Simulation summary

Calculations on Si<sub>4</sub>CGe<sub>3</sub> (I-42m) with MS0 yield a theoretical maximum gap around the Fermi energy of 0.777 eV and a theoretical occupied-unoccupied gap of 0.777 eV. With DFT (PBEsol), we obtain for a 2D sheet of Bi<sub>5</sub>SbS<sub>3</sub>Te<sub>6</sub> (remark: doubtful) an E<sub>vac</sub> − E<sub>VBM</sub> of 5.14 eV. Calculations on a neutral In-on-Au antisite (site 2 of 2) in Au4InSb (P2/c) (24-atom cell) with r2SCAN+D4+SOC yield a N(E) within ~0.4 eV of E<sub>F</sub> of 0.345 states/eV per atom. Calculations on the (010) face of Sc<sub>2</sub>Fe<sub>2</sub>CSn<sub>2</sub> (C2/m) (5.1 Å slab) with DFT (PBEsol) yield a surface energy per unit area of 1.66 J m⁻². With DD-RSH-CAM, we obtain for a neutral Sb-on-B antisite in GaBPSb (P3m1) (36-atom cell) (remark: doubtful) a theoretical maximum gap around the Fermi energy of 0.370 eV and a theoretical occupied-unoccupied gap of 0.370 eV. Calculations on the neutral point defect V<sub>Au</sub> in Hf<sub>5</sub>Fe<sub>2</sub>Au (I4/mcm) (32-atom host supercell) with r2SCAN meta-GGA yield a N(E) within ~0.4 eV of E<sub>F</sub> of 0.810 states/eV per atom. With HSE06 hybrid DFT, we obtain for A-type Gd<sub>2</sub>O<sub>3</sub> a net magnetization of 2.80 μB per atom. With HSE06 hybrid DFT, we obtain for the point defect In<sub>Mg</sub> in ordered Mg<sub>0.5</sub>Zn<sub>0.5</sub>Se (I-42d) (site fraction 1/8) a theoretical maximum gap around the Fermi energy of 2.195 eV and a theoretical occupied-unoccupied gap of 0.000 eV. Calculations on epsilon-W<sub>2</sub>C with r2SCAN meta-GGA yield a lattice parameter a of 5.224 Å and a lattice parameter c of 4.747 Å. Experimentally, it has a = 5.184, c = 4.721 Å (ε-Fe2N type, powder, quenched from 2370-2670 K, neutron diffraction). Calculations on the (100) face of LaNiCuAl<sub>2</sub> (P4/nmm) (10.6 Å slab) with SevenNet-0 (machine-learned potential) yield a surface energy per unit area of 1.04 J m⁻². With OFR2, we obtain for the (001) surface of SrIr4Ga2Ge4 (I-42m) (13.4 Å film) a workfunction of 4.61 eV. With PET-OMAD-S (machine-learned potential), we obtain for the point defect Sn<sub>Si</sub> (site 2 of 3) in Y<sub>2</sub>RuIr<sub>3</sub>Si<sub>4</sub> (P-4m2) (site fraction 1/16) an energy of substitution of 1.51 eV. Calculations on ZrPbO<sub>4</sub> (I4<sub>1</sub>md) with HSE06 hybrid DFT yield a theoretical E<sub>g</sub>^dir of 2.432 eV. With r2SCAN+rVV10, we obtain for Ti<sub>2</sub>Fe<sub>3</sub>Sb<sub>2</sub> (R3m) (remark: doubtful: it includes the strain energy of another functional's geometry) a formation energy from the elements of -0.25 eV per atom. Calculations on the point defect Sc<sub>Mo</sub> in alpha-MoB<sub>2</sub> (site fraction 1/8) with optPBE-vdW yield a N(E) within ~0.4 eV of E<sub>F</sub> of 0.453 states/eV per atom. With r2SCAN meta-GGA, we obtain for the (11-20) face of Hf<sub>2</sub>NiCu<sub>3</sub>Al<sub>2</sub> (P3m1) (6.2 Å slab) a surface energy per unit area of 2.08 J m⁻². With DFT-LDA, we obtain for the (0001) face of Fe<sub>2</sub>O<sub>3</sub> (R-3c) (6.6 Å slab) a workfunction of 4.59 eV. Measurements on it find a work function of 5.4 eV (α, single crystal, (0001) face, polished and annealed). Calculations on the neutral point defect V<sub>Nb</sub> (site 4 of 4) in Ta<sub>2</sub>Nb<sub>4</sub>As<sub>3</sub>P<sub>3</sub> (Cm) (36-atom supercell, referenced to the pure elements) with HSE06 hybrid DFT (remark: doubtful: it includes the strain energy of another functional's geometry) yield an E<sub>f</sub> of 4.60 eV. Calculations on the neutral point defect Li<sub>i</sub> in TiPtS<sub>2</sub>Se<sub>2</sub> (Pm) (24-atom supercell, referenced to the pure elements) with MS-PBEl (remark: doubtful: it includes the strain energy of another functional's geometry) yield an E<sub>f</sub> of -1.24 eV. With PET-MAD-S 1.6 (machine-learned potential), we obtain for the neutral point defect V<sub>Ca</sub> in Ca<sub>2</sub>Pt<sub>4</sub>Al<sub>3</sub>Si (P-4m2) (30-atom supercell, referenced to the pure elements) an E<sub>f</sub> of 3.40 eV. With SevenNet-l3i5 (machine-learned potential), we obtain for ZrNb4TaGe4 (P4/m) a formation energy from the elements of -0.50 eV per atom. With DD-r2SCANH, we obtain for Lu substituting for In in InNbO4 (C2/m) (1 in 6) a theoretical maximum gap around the Fermi energy of 6.042 eV and a theoretical occupied-unoccupied gap of 6.042 eV. With rigid-ion Morse (force field), we obtain for ordered Sn<sub>0.5</sub>Si<sub>0.5</sub>O<sub>2</sub> (I4<sub>1</sub>md) a V/N of 10.2 A^3/atom. With HSE06 hybrid DFT, we obtain for a neutral N vacancy (site 2 of 2) in Ti5FeN6 (C2/m) (36-atom cell) (remark: not the ground state) a N(E) within ~0.4 eV of E<sub>F</sub> of 0.261 states/eV per atom, a DOS spin polarization near E<sub>F</sub> of -4.16 %, a total spin moment per cell of 12.84 μ_B and a highest spin moment of any atom of 3.537 μ_B.